Crystal & Case & Functional & Remark & Potential step under an external out-of-plane electric field of -2 V/nm [mV] & Potential step under an external out-of-plane electric field of -1 V/nm [mV] & Potential step under an external out-of-plane electric field of -0.4 V/nm [mV] & Potential step under an external out-of-plane electric field of 0 V/nm [mV] & Potential step under an external out-of-plane electric field of 0.4 V/nm [mV] & Potential step under an external out-of-plane electric field of 1 V/nm [mV] \\
\hline
3 ML film of MoS$_{2}$ with layer sequence (AbA)(BcB)(CaC) & anions in capital letters, lowest plane first, field D/ε0 applied along the stacking axis, positive bottom to top, atoms not allowed to move, steps give the vacuum over the slab relative to that under it, omitting the drop the field alone would produce & rev-vdW-DF2 & not checked against measurements & -3267.9 & -1695.0 & -753.8 & -126.3 & 501.3 & 1442.4 \\
180°-twisted ZrSe$_{2}$ bilayer with AbC AcB stacking & anions in capital letters, lowest plane first, field D/ε0 applied along the stacking axis, positive bottom to top, atoms not allowed to move, steps give the vacuum over the slab relative to that under it, omitting the drop the field alone would produce & rev-vdW-DF2 & not checked against measurements & -2042.3 & -976.3 & -337.0 & 89.3 & 515.7 & 1155.3 \\